First-principles data

amorphous Si75Ca25 oxynitride with 18% N by r2SCAN+rVV10 (remark: a learned potential made the glass) => harmonic cV at 100 K 0.260 J/g·K, harmonic cV at 150 K 0.410 J/g·K, harmonic cV at 200 K 0.534 J/g·K, harmonic cV at 250 K 0.637 J/g·K, harmonic cV at 300 K 0.721 J/g·K, harmonic cV at 400 K 0.847 J/g·K